compound & symmetry & method & result \\
\hline
NbCuSi & P4/nmm, #129 & r²SCAN & mean linear thermal expansion at 300 K in the full quasi-harmonic approximation by r2SCAN 8.5 10⁻⁶/K; share of the positive part of the expansion at 300 K that modes with a negative Grüneisen parameter cancel, by r2SCAN 0.00 %; lowest thermal expansion in any direction at 300 K by r2SCAN 7.4 10⁻⁶/K; highest thermal expansion in any direction at 300 K by r2SCAN 9.7 10⁻⁶/K \\
Ba$_{4}$Sc$_{3}$TcO$_{12}$ & Im$\bar{3}$m, #229 & r²SCAN & mean linear thermal expansion at 300 K in the full quasi-harmonic approximation by r2SCAN 10.2 10⁻⁶/K; share of the positive part of the expansion at 300 K that modes with a negative Grüneisen parameter cancel, by r2SCAN 0.00 % \\